Calculated properties

At the PBEsol ΔSCF on r2SCAN+rVV10 geometries level, a C atom (in C6H17HfN2O; bonded to 2 H, N and C; 1.1 Å below the adsorbate-free surface's top heavy atom) of the adsorbed product of the step O-Hf(NEtMe)3* + H2O → O-Hf(NEtMe)2(OH)* + HNEtMe (earlier: Hf(NEtMe)4 binds at O-H and loses NEtMe as HNEtMe) on am-HfO$_2$ with a surface OH concentration of 6.7 per nm² (adsorbed at a surface density of 0.84 × 10¹⁴ per cm²) (remark: not checked against measurements; one small patch, and a learned potential made the glass; the product may have lower forms) shows a core-level C 1s binding-energy shift (relative to C bonded to 2 H, N and C in gaseous Hf(NEtMe)4) of -1.25 eV.